DFT results

When monoclinic As5 Hf2 P1 Y4 in Cm (-2.4% uniaxial strain along [010]) is calculated with MACE-MPA-0 (machine-learned potential), the elastic strain energy is 5.374 meV/atom and the uniaxial stress (tension positive) is -3.198 GPa.